Formula  Symmetry  System  Method  min. In-As distance at max. stress (neighbors defined at zero strain) [Å]  Longest In-As distance at maximum stress among pairs that are neighbours in the undeformed lattice [Å]
InAs (indium arsenide)  F-43m  sheared along [-1-12] on (111), cell otherwise free to relax  r2SCAN meta-GGA  2.6  2.79